- amorphous InGaZnO4 of low density (5.53 g/cm³), In atom (bonded to 5 O; to 6 O without the defect; 2.74 Å from the defect) at interstitial H (charge -1; as H on metal; nearest metals In at 1.7 Å, Zn at 2.7 Å, In at 2.7 Å, Zn at 3.9 Å and Ga at 3.9 Å): r2SCAN meta-GGA (remark: such values missed their lab check, which had only other elements; a learned potential made the glass; usually not the lowest form at this charge; includes a lasting rearrangement of the glass; the sign means little, as η is near 1) QCC C_Q for In-115 -198 MHz, ηQ 0.96